* In$_{5}$P$_{2}$AsN$_{2}$ (R3m, #160): DFT-r2SCAN (remark: without LO-TO splitting) highest Γ-point phonon frequency 538 cm-1
* CsZnSb (R3m, #160): DFT (LDA) bulk modulus K 28 GPa
* BaAu$_{3}$Si (R3m, #160): DFT-HSE06 (remark: without LO-TO splitting) highest Γ-point phonon frequency 302 cm-1
* K2TlAsCl6 (R3): DFT (LDA) hole effective mass (harmonic mean over directions) 0.394 m0
* Cs2PtCl2Br2 (Pmm2), -1% biaxial strain in the (001) plane: HISS (remark: without LO-TO splitting) highest Γ-point phonon frequency 317 cm-1
* 2H-MoTe$_{2}$ (P6$_{3}$/mmc, #194), at 1 GPa: DFT-HSE06 theoretical bandgap energy 1.1 eV; vs experiment: MoTe2 (P63/mmc) at ambient pressure: band gap = 1.0 eV (single crystal, resistivity versus temperature)
* NaAg$_{2}$InCl$_{6}$ (R3, #146), -4.5% biaxial strain in the (0001) plane: DFT-PBEsol lowest zone-centre optic mode frequency (negative when imaginary) 42.54 cm-1, direction-averaged optical dielectric constant 3.953, long-wavelength index of refraction (isotropic average) 1.988
* γ-GaSe, +1.6% uniaxial strain along [11-20], other dimensions held: PET-MAD-S 1.6+D3(BJ) (machine-learned potential) (remark: without LO-TO splitting) highest Γ-point phonon frequency 301 cm-1; vs experiment: unstrained GaSe (γ, R3m): highest zone-centre phonon = 307.4 cm⁻¹ (single crystal, 298 K, A1 mode, Raman scattering)
* KGaSnS$_{4}$ (I$\bar{4}$, #82): DFT-HSE06 lowest zone-centre optic mode frequency (negative when imaginary) 71.14 cm-1
* Pd$_{8}$NiPt (Cmmm, #65): DFT-PBEsol density of states within about 0.4 eV of the Fermi energy 1.597 states/eV per atom, spin polarization around the Fermi energy -19.24 %, VRH shear modulus G 65.79 GPa, Young's modulus E in the Hill approximation 178.9 GPa, maximum zone-centre vibrational frequency of the computational cell 231.2 cm-1, max. atomic spin moment m$_{s}$ 0.887 μB
* AlTaW4 (Cmmm): DFT-r2SCAN lowest zone-centre optic mode frequency (negative when imaginary) 116.5 cm-1
* Na$_{2}$InRhCl$_{6}$ (R3, #146), on the lattice of Na2LiRhCl6: DFT-r2SCAN (remark: without LO-TO splitting) highest Γ-point phonon frequency 271 cm-1